First-principles data

| crystal | symmetry | method | volume [Å³/atom] |
|---|---|---|---|
| AlFeGe₂ | P3̄m1 | DFT (r2SCAN) | 17.6 |